cubic ScCu4Cd (space group F-43m)
functional: r2SCAN
average DOS within approximately ±0.2 eV of the Fermi level: 0.476 states/eV per atom
arithmetic mean of the Voigt and Reuss shear moduli: 60.29 GPa
polycrystalline Young's modulus (Hill): 155.8 GPa
stiffness matrix element C11: 190.4 GPa
stiffness matrix element C12: 92.51 GPa
stiffness matrix element C44: 69.29 GPa

rhombohedral In3Te2 (space group R-3m), at 2 GPa
functional: PBEsol
average DOS within approximately ±0.2 eV of the Fermi level: 0.322 states/eV per atom

tetragonal Hf2TiGe2 (space group P4/mbm)
functional: HSE06
average DOS within approximately ±0.2 eV of the Fermi level: 0.546 states/eV per atom

Hf6Bi2As (space group P-62m)
functional: HISS+SOC
average DOS within approximately ±0.2 eV of the Fermi level: 0.474 states/eV per atom

D019 Fe3Ga, spins parallel
functional: LDA
average DOS within approximately ±0.2 eV of the Fermi level: 1.073 states/eV per atom
degree of spin polarisation around EF: 15.55 %
max. atomic spin moment ms: 1.767 Bohr magnetons
experimental value: Fe3Ga (Fm-3m): ordered moment 2.18 μB (for Fe, 298 K, site D)

MnFePd2Ni4 (space group P4/mmm), +1% biaxial strain in the (001) plane, other dimensions held
functional: optB88-vdW
average DOS within approximately ±0.2 eV of the Fermi level: 0.740 states/eV per atom
degree of spin polarisation around EF: -41.33 %
max. atomic spin moment ms: 3.494 Bohr magnetons

monoclinic Ca2ZnIn2 (space group C2/m)
functional: PBEsol
average DOS within approximately ±0.2 eV of the Fermi level: 0.564 states/eV per atom

rhombohedral GST124 (GeSb2Te4) (space group R-3m)
functional: r2SCAN
average DOS within approximately ±0.2 eV of the Fermi level: 0.327 states/eV per atom

MoSnS2Se2 (space group C2/m), on the lattice of HfSnS2Se2
functional: r2SCAN+rVV10
average DOS within approximately ±0.2 eV of the Fermi level: 0.390 states/eV per atom
arithmetic mean of the Voigt and Reuss shear moduli: 15.68 GPa
polycrystalline Young's modulus (Hill): 36.65 GPa
Poisson's ratio (Hill): 0.168

monoclinic La4Ru4AlGa (space group C2)
functional: HSE06
average DOS within approximately ±0.2 eV of the Fermi level: 0.307 states/eV per atom

tetragonal SrFe2ZrO6 (space group P4/mmm)
functional: PBEsol
average DOS within approximately ±0.2 eV of the Fermi level: 0.524 states/eV per atom
degree of spin polarisation around EF: -53.89 %
max. atomic spin moment ms: 1.838 Bohr magnetons

cubic Ti6IrBi (space group Pm-3), at 6 GPa
functional: HSE06
average DOS within approximately ±0.2 eV of the Fermi level: 0.493 states/eV per atom

Zr3IrCu2Al3 (space group P-62m), at 12 GPa
functional: LAK
average DOS within approximately ±0.2 eV of the Fermi level: 0.659 states/eV per atom

Sn2Te3 (space group R-3m), on the lattice of Pt2Te3
functional: r2SCAN
remark: doubtful
average DOS within approximately ±0.2 eV of the Fermi level: 0.322 states/eV per atom

orthorhombic RePd5 (space group Cmmm), +2.4% biaxial strain in the (001) plane
functional: r2SCAN+SOC
average DOS within approximately ±0.2 eV of the Fermi level: 0.845 states/eV per atom
E(ε) − E(0): 12.95 meV per atom
mean in-plane stress σ∥ (positive = tensile): 5.495 GPa

A15 iron
functional: rSCAN
average DOS within approximately ±0.2 eV of the Fermi level: 0.761 states/eV per atom
degree of spin polarisation around EF: -69.71 %
max. atomic spin moment ms: 2.767 Bohr magnetons
experimental value: Fe (γ, Fm-3m): ordered moment 0.7 μB (for Fe, neutron diffraction)